Calculated properties

## Si2N2O, recoiling O atom, sinoite structure, axes c < b < a, bonded to 2 Si, 200-atom cell at 0 K, kicked along [-0.18 0.26 1], 61° from pointing at a bonded neighbour, on a line that passes 1.3 Å from the N atom 2.5 Å ahead, one trajectory after a recoil of 18.8 eV
r²SCAN molecular dynamics results
d$_{min}$(O–Si) reached in the cell: 1.46 Å
minimum Si–Si pair separation r$_{min}$ attained in the simulation box: 2.31 Å